First-principles data

H-covered Si(110), reaction H* + H* → H2(g) (recombinative desorption) at two top atoms that surface each other across a trough (Si-H and Si-H), periodic surface cell, 1.25 nm² / HSE06-D3(BJ)//r2SCAN+rVV10 (remark: r2SCAN+rVV10 missed its lab check on barriers) / activation barrier: 2.35 eV / reverse barrier (from the adsorbed products): 0.08 eV
Cl/Ge(100)-(2×1) with Cl-Ge-Ge-Cl dimers, etch step (*Ge)2(*GeCl)GeCl + HF(g) → (*Ge)2(*GeCl)GeF + HCl(g) (HF replacing Cl), supercell cross-section 1.28 nm² / rev-vdW-DF2//r2SCAN+rVV10 (remark: r2SCAN+rVV10 missed its lab check on barriers) / activation barrier (from the adsorbed state): 0.92 eV / transition-state energy (relative to the separated reactants): 0.65 eV / reverse barrier (from the adsorbed products): 0.43 eV / overall barrier (largest rise from any state to a later one, desorption included): 0.92 eV
amorphous MoO$_3$ with 4.1 OH/nm² (model of the native oxide on Mo), reaction OH* + H2 → H* + H2O, simulation cell cross-section 1.46 nm² / optB88-vdW//r2SCAN+rVV10 (remark: r2SCAN+rVV10 missed its lab check on barriers; a higher saddle may lie on the way; a lower path may exist; one patch of a glass that a learned potential made) / activation barrier (from the adsorbed state): 1.36 eV / transition-state energy (relative to the separated reactants): 1.22 eV
clean GaAs (110), reaction PH3(g) → PH2* + H* (dissociative adsorption; PH2 goes to the Ga atom and H to the As atom) at two bonded surface atoms (bare Ga and bare As), periodic surface cell, 1.35 nm² / HSE06-D3(BJ)//r2SCAN+rVV10 (remark: r2SCAN+rVV10 missed its lab check on barriers) / activation barrier (from the adsorbed state): 1.44 eV / transition-state energy (relative to the separated reactants): 0.48 eV / reverse barrier: 1.19 eV